Computed values

When Ti₃S₄Se₂ [P3m1] (at the lattice parameters of Hf₃S₄Se₂) is calculated with r²SCAN+D3(BJ) (remark: without LO-TO splitting), the highest zone-center phonon frequency is 324 cm-1.
When Hf₃Co₃Ni₃In₂Ga [Imm2] is calculated with hybrid DFT (HSE06), the density of states within about 0.4 eV of the Fermi level is 0.136 states/eV per atom, the spin polarisation near the Fermi level is 86.93 % and the largest spin moment on one atom is 1.750 μB.
We ran MACE-MPA-0 (machine-learned potential) on intermetallic Hf₂ZrGa₃ [Cmmm] and found that its volume is 18.5 Å³/atom.
When intermetallic Cu₅Ga [Cmmm] is calculated with SevenNet-0 (machine-learned potential), the volume is 12.3 Å³/atom.
When intermetallic SrRhZn [P4/nmm] is calculated with DFT (r2SCAN), the formation energy is -0.34 eV/atom.
We ran MACE-MPA-0 (machine-learned potential) on CsKLi2O2 [Cm] (on the lattice of CsKIn2O2) and found that its lowest optical phonon at the zone centre (negative if imaginary) is 45.42 cm⁻¹.
When RbO₂Cl [Cmcm] ((001) in-plane biaxial strain of -1%) is calculated with N12-SX, the theoretical smallest direct gap is 4.835 eV.
When intermetallic ZrPdGa [P6̄m2] is calculated with hybrid DFT (HSE06) (remark: doubtful), the density of states within about 0.2 eV of the Fermi level is 0.528 states/eV per atom.
When iron tetranitride (FeN₄) [P1̄] ((001) in-plane biaxial strain of -1%) is calculated with DFT (LDA), the density of states within about 0.2 eV of the Fermi level is 0.353 states/eV per atom, the spin polarisation near the Fermi level is -40.23 % and the largest spin moment on one atom is 0.138 μB.
We ran DFT (r2SCAN) on defect chalcopyrite cadmium indium telluride (at a pressure of 2 GPa) and found that its lattice constant a is 6.212 Å, its lattice constant c is 12.35 Å, its density is 5.942 g/cm³, its mean distance to the nearest neighbour is 2.790 Å, its shortest distance from In to its first shell of neighbours is 2.785 Å and its longest distance from In to its first shell of neighbours is 2.799 Å. In the lab, CdIn2Te4 (I-4) at ambient pressure shows a = 6.19 Å. In the lab, CdIn2Te4 (defect chalcopyrite, I-4) at ambient pressure shows a density of 5.9 g/cm³.
When Zn2ZrO4 [Pbam] is calculated with DSH, the theoretical band gap is 5.54 eV.
When Mg2Zn2S3Te [Amm2] (-3.6% uniaxial strain along [010]) is calculated with DFT (r2SCAN), the lowest optical phonon at the zone centre (negative if imaginary) is 48.25 cm⁻¹, the mean electronic relative permittivity is 5.075 and the long-wavelength refractive index (mean over directions) is 2.253.
We ran vdW-DF3-opt2 on BaLaAg2Sb2 [P-3m1] and found that its density of states within about 0.2 eV of the Fermi level is 0.582 states/eV per atom.
When Ga₅B₃P₈ [R3m] is calculated with PET-MAD-S 1.6 (machine-learned potential), the elastic constant C44 is 65.23 GPa, the Poisson's ratio (Hill average) is 0.221, the Vickers hardness (empirical estimate) is 10.62 GPa, the longitudinal speed of sound in a polycrystal is 7.126 km/s, the transverse speed of sound in a polycrystal is 4.264 km/s and the elastic Debye temperature is 547.8 K.
We ran HSE12 on V3Al [Pm-3n] and found that its theoretical band gap is 0.00 eV. Measurements on it find a band gap of 0 eV (A15, a metal, no gap).
We ran HSE12s+SOC on intermetallic HfIrPdIn [F4̄3m] and found that its density of states within about 0.2 eV of the Fermi level is 0.460 states/eV per atom and its mean Fermi velocity is 5.960 10⁵ m/s.
We ran AM05 on AlB₄N₅ [R3m] (at a pressure of 20 GPa) and found that its theoretical band gap is 2.56 eV.
When intermetallic Ru₂Ni [I4/mmm] is calculated with DFT-PBEsol, the volume is 12.5 Å³/atom.
We ran PBEsol+D3(BJ) on NaSnP (sodium tin phosphide) [P6₃mc] and found that its formation energy is -0.32 eV/atom.
When Cu4HfTe4 [I-42m] is calculated with DFT (r2SCAN) (remark: without LO-TO splitting), the highest zone-center phonon frequency is 214 cm-1.
We ran GAM on Rb₅AgO₂Te [P4/mmm] (remark: doubtful) and found that its mean electronic relative permittivity is 3.543 and its long-wavelength refractive index (mean over directions) is 1.882.
When Na₂KPdCl₅F [Cm] is calculated with DFT (r2SCAN), the formation energy is -1.60 eV/atom.
We ran DFT (r2SCAN) on TiTa₂WN₄ (titanium tantalum tungsten nitride) [P3m1] and found that its density of states within about 0.2 eV of the Fermi level is 0.244 states/eV per atom.
We ran hybrid DFT (HSE06) on intermetallic ZrSc₃Mo₆Cr₂ [R3m] and found that its theoretical band gap is 0.00 eV.